Crystal & Symmetry & System & Functional & Remark & Result & measured \\
\hline
tetragonal Ni₂LaSb₂ & I4/mmm & - & DFT-HSE06 & doubtful: it includes the strain energy of another functional's geometry & formation energy -0.82 eV/atom & - \\
cubic ScPb2TaO6 & Fm-3m & - & DD-PBE0 & - & calculated smallest direct gap 3.884 eV & - \\
V2Pt3S4Se6 & P3m1 & -1.5% biaxial strain in the (0001) plane & r²SCAN+D3(BJ) & - & calculated band gap 0.00 eV & - \\
tetragonal AlIn₃As₂Sb₂ & P4̄m2 & +1.2% uniaxial strain parallel to [100] & DFT-r2SCAN & - & energy relative to the unstrained cell 0.968 meV/atom; uniaxial stress, positive in tension 0.874 GPa & - \\
Mo2SSeTe2 & P3m1 & - & evGW@r²SCAN & - & calculated band gap 0.73 eV & - \\
monoclinic ZnHgTe₂ & Pm & - & DFT-HSE06 & - & calculated band gap 0.92 eV & - \\
rhombohedral AgK₅As₂ & R3̄m & constrained to the Rb₅AgAs₂ lattice & DFT-HSE06 & - & calculated smallest direct gap 0.924 eV & - \\
orthorhombic InGa₃PBi₃ & Pmm2 & - & DFT-HSE06 & - & calculated band gap 0.00 eV & - \\
orthorhombic SnZnP₂ & Aem2 & - & DFT-HSE06 & - & calculated band gap 1.31 eV & SnZnP2 (chalcopyrite, I-42d): band gap = 1.45 eV (300 K, direct, undoped) \\
tetragonal Zn₆Zr₃HfSc₂ & I4mm & +2% biaxial strain parallel to (001) & DFT-HSE06 & - & calculated band gap 0.00 eV & - \\
tetragonal Cu₈Ru & I4/mmm & - & PET-OMat-S (machine-learned potential) & - & elastic constant C44 86.31 GPa; Poisson's ratio (Hill average) 0.355; longitudinal speed of sound in a polycrystal 4.870 km/s; transverse speed of sound in a polycrystal 2.308 km/s; elastic Debye temperature 336.3 K & - \\
tetragonal Ni₉PtPd₂ & P4/mmm & - & MACE-MPA-0 (machine-learned potential) & - & shear modulus (Hill average) 90.50 GPa; Young's modulus (Hill average) 235.9 GPa; elastic constant C11 275.3 GPa; elastic constant C12 161.9 GPa; elastic constant C13 162.0 GPa; elastic constant C33 275.5 GPa & - \\
monoclinic Al₇Cu₆Ni & P2/m & - & MACE-MPA-0 (machine-learned potential) & doubtful: it relaxed to a cell whose proportions differ from the given one's by over 8% & volume 13.1 Å³/atom & - \\
orthorhombic Pt₂Co₃Mo₃ & Pmm2 & - & DFT-PBEsol & - & lattice constant a 4.736 Å; lattice constant b 4.831 Å; lattice constant c 4.774 Å; density 12.99 g/cm³; mean distance to the nearest neighbour 2.440 Å & - \\
YbPd5Al2 & I4/mmm & - & optB86b-vdW & doubtful & density of states within about 0.2 eV of the Fermi level 0.348 states/eV per atom & - \\
hexagonal Al₉Co₂Sr & P6/mmm & - & BEEF-vdW & - & density of states within about 0.4 eV of the Fermi level 0.203 states/eV per atom & - \\
monoclinic SnPb₃S₄ & C2/c & -1% uniaxial strain parallel to [001] & DFT-HSE06 & - & lattice constant a 14.58 Å; lattice constant b 8.408 Å; lattice constant c 7.188 Å; density 6.944 g/cm³; mean distance to the nearest neighbour 2.927 Å; mean transverse strain 0.308 % & - \\
monoclinic Al₄PAsSb₂ & Cm & +3% uniaxial strain parallel to [001] & DFT-HSE06 & - & calculated band gap 1.39 eV & - \\
orthorhombic MnB₄ & Pnnm & +2% biaxial strain parallel to (100) & DFT-PBEsol & - & density of states within about 0.2 eV of the Fermi level 0.172 states/eV per atom; spin polarisation near the Fermi level -21.94 %; largest spin moment on one atom 0.586 μB; energy relative to the unstrained cell 11.97 meV/atom; mean in-plane stress, positive in tension 14.31 GPa & - \\
orthorhombic AgKO₂ & Pmmm & -1% biaxial strain parallel to (001) & PET-MAD-S 1.6 (machine-learned potential) & - & energy relative to the unstrained cell 1.365 meV/atom; mean in-plane stress, positive in tension -1.426 GPa & - \\
trigonal SbSe₂ & P3̄m1 & - & r²SCAN+D3(BJ) & - & density 5.870 g/cm³; mean distance to the nearest neighbour 2.772 Å; lattice constant a 3.837 Å; lattice constant c 6.204 Å; shortest distance from Sb to another atom 2.772 Å & - \\
trigonal ZnPbS₂O₈ & P3̄ & - & RS-DDH & - & calculated band gap 7.60 eV & - \\
tetragonal PdCo₂Fe₅ & I4̄m2 & - & MACE-MPA-0 (machine-learned potential) & doubtful: the cells may differ in a second way, such as a distortion that only some of them made, so their differences needn't come from the stated change & formation energy 0.03 eV/atom & - \\
cubic RhRbCs₂O₆ & Fm3̄m & - & DFT-r2SCAN & - & density 4.770 g/cm³; lattice constant a 9.150 Å & - \\